Simulation summary

With HISS, we obtain for near-interfacial V_O in an amorphous ZrO2/Al2O3 bilayer, both layers amorphous (0.9 Å into the amorphous Al2O3 from interface 1, total charge +1, reaction: H in the O vacancy → the vacancy + H on a nearby anion) (remark: one path at one site in one model; not checked against measurements) an activation energy of the forward reaction of 3.31 eV.

Calculations on the reaction O-Zr(NEtMe)3* + H2O → O-Zr(NEtMe)2(OH)* + HNEtMe (co-reactant's ligand exchange; following O-H* + Zr(NEtMe)4 → O-Zr(NEtMe)3* + HNEtMe; the grafted Zr is bonded to two O of the surface) on m-ZrO2(-111) surface hydroxylated with 4.5 bridge-bonded OH per nm² (surface supercell of 1.33 nm²) with HSE06-D3(BJ)//r2SCAN+rVV10 (remark: not checked against measurements) yield an E_ads of the unreacted molecule (negative = bound) of -1.12 eV, a reaction energy from separated reactants to separated products of -0.62 eV, a best-site reaction energy including product desorption, from separated reactants to separated products (best of the sites found) of -0.75 eV, a reaction energy excluding product desorption (separated reactants to adsorbed products) of -0.74 eV and a desorption energy of the gas-phase product of 0.12 eV.

Calculations on interstitial C next to interstitial C in C (Fd-3m) (charge +1, C2h symmetry) with HSE06 at r2SCAN's lattice (remark: the defect has a further local mode, which wasn't calculated) yield a mean distance from C to 3 C neighbours (for the other of the defect's two C) of 1.336 Å and a mean distance from C to 3 C neighbours (for one of the defect's two C) of 1.336 Å.

Calculations on the gas-phase dissociation CrO2HEt⁻ (rearranged) → Cr(O)HEt⁻ + O with ωB97M-V//ωB97X-D3(BJ) (remark: not checked against measurements; unsure, as CCSD(T) disagrees; the double hybrid and the other functionals disagree) yield a ΔE_diss(0 K) of 5.77 eV.

Calculations on wurtzite GaN alloyed with Lu at 8.33% of the cation sites ((0001) film, in-plane biaxial strain -1%, a single quasi-random Ga44Lu4N48 configuration) with r2SCAN+rVV10 (remark: not checked against measurements) yield a longitudinal wave velocity along the c axis at constant electric displacement of 7.45 km/s.

With optB88-vdW//rev-vdW-DF2, we obtain for the reaction CHNH2* → NH2* + CH* on Pt(111) (remark: not checked against measurements) a reaction energy at infinite separation of the adsorbed species of -0.05 eV.

Calculations on V_O in a-In-Zn-O (In:Zn = 1:3) (153-atom model no. 5) with r2SCAN + transition-state theory (remark: a learned potential made the glass; not checked against measurements) yield a log₁₀(D / cm² s⁻¹) in charge state +2 at 100 °C of -15.1, a log₁₀(D / cm² s⁻¹) in charge state +2 at 200 °C of -12.1, a log₁₀(D / cm² s⁻¹) in charge state +2 at 300 °C of -10.1 and a log₁₀(D / cm² s⁻¹) in charge state +2 at 400 °C of -8.7.

With PBEsol, we obtain for layered perovskite Sr3Ti2O7 (Ruddlesden-Popper type) with Hf occupying 2 of the Ti sites in every 2 formula units (lowest arrangement found, stress-free, space group Cc, the ideal Ruddlesden-Popper cell's axes a ≤ b) (remark: the same calculation in PBEsol on the r2SCAN+rVV10 structure missed its lab check) an electronic dielectric constant along a of 4.69, an ε∞ (E ∥ b) of 4.69 and an ε∞ along c of 4.67.